First-principles data

| Formula | Space group | Case | Method | Remark | Maximum potential energy along the trajectory relative to the perfect crystal [eV] |
|---|---|---|---|---|---|
| B1 N1 | #216 | recoil event initiated on the boron sublattice, 184-atom simulation box at 0 K, individual trajectory at recoil energy 117 eV, 4 bonded N neighbours, impulse along [-1 1 0.2] at 43° to the direction towards one of them, B atom 2.5 Å forward along the recoil axis and 0.3 Å off it | PBEsol on r2SCAN geometries | not checked against measurements | 82.30 |